Al₂PdLa₂ (C2/m, monoclinic), (0 0 1) face, 9.2 Å film
functional: r2SCAN+SOC
remark: doubtful: the cells may differ in a second way, such as a distortion that only some of them made, so their differences needn't come from the stated change
WF: 2.9 eV

AuLa₂Ge, (110) thin film, about 10 Å thick (on the ordered crystal's own axes)
functional: HSEsol
WF: 2.9 eV

Cu₂GeSeTe₂ (Imm2, orthorhombic), (1 0 0) face, 8.5 Å film
functional: vdW-DF-C09
WF: 5.0 eV

NbTiO₄ (Pmma, orthorhombic), (1 0 0) face, 3.9 Å film
functional: r²SCAN
WF: 3.7 eV

WTa₂Si₂ (P4/mbm, tetragonal), (1 0 0) face, 13.1 Å film
functional: r²SCAN
WF: 4.5 eV

Mo₈Ti (C2/m, monoclinic), (0 1 0) face, 4.4 Å film
functional: GGA-PBEsol
WF: 4.5 eV

AlTi₄GeN₂ (P6̄m2, hexagonal), (112̄0) face, 7.4 Å film
functional: HISS
WF: 3.4 eV

Nb₂HfGe, (001) thin film, about 8 Å thick (on the ordered crystal's own axes), with Ta for the outermost Nb
functional: vdW-DF-C09
WF: 4.0 eV

Zn₆HfSc₅, (010) thin film, about 14 Å thick ({110} on the underlying cubic axes), with Lu for the outermost Sc
functional: GGA-PBEsol
WF: 3.7 eV

Y₂LaMg₂ (Cmcm, orthorhombic), (0 0 1) face, 5.5 Å film
functional: GGA-PBEsol
WF: 3.4 eV

NiIr (I4₁/amd, tetragonal), (1 0 0) face, 7.3 Å film
functional: vdW-DF-C09
WF: 5.0 eV

CsCl-type TcV, (1 1 0) face, 4.2 Å film
functional: HSE
WF: 4.6 eV

ZrHfS₂Se₂, substitutional F impurity at the S site (next to 2 Hf and 1 Zr) in a sheet, 1 in 12
functional: HSE
remark: doubtful
WF: 5.0 eV

Cu₂NiCo (R3̄m, rhombohedral), (112̄0) face, 4.9 Å film
functional: HISS
remark: doubtful: the cells may be in different spin or electronic states, so their differences needn't come from the stated change
WF: 4.3 eV

Cu₄Pd₄Mn, (110) thin film, about 11 Å thick (on the ordered crystal's own axes), with Au for the outermost Cu
functional: GGA-PBEsol
WF: 5.1 eV

SnInAu₂, (100) thin film, about 8 Å thick ({11-20} on the underlying hexagonal axes), with Sb for the outermost In
functional: HSE
WF: 4.7 eV

TiIn3 (I4/mmm), (100) surface, 6.2 Å film
functional: LDA
WF: 4.4 eV

NbTaTi₃ (C2/m, monoclinic), (1 1 0) face, 9.6 Å film
functional: HSE
WF: 3.6 eV

Pd₃Te₂ (Cmcm, orthorhombic), (1 0 0) face, 3.9 Å film
functional: r²SCAN
WF: 4.6 eV

BaZrIr (P4/nmm), (100) surface, 14.0 Å film
functional: GGA-PBEsol
WF: 2.8 eV

Ni₂ScSb (P6₃/mmc, hexagonal), (101̄0) face, 3.6 Å film
functional: GGA-PBEsol
WF: 3.5 eV

NaO3 (Imm2), (110) surface, 13.4 Å film
functional: PBEsol+D3(BJ)
WF: 4.4 eV

PdMnNb₂ (P4/mmm, tetragonal), (1 1 0) face, 6.1 Å film
functional: r²SCAN
WF: 4.3 eV

Nb₆CP₂ (C2/m, monoclinic), (1 1 0) face, 9.5 Å film
functional: HSEsol
WF: 3.7 eV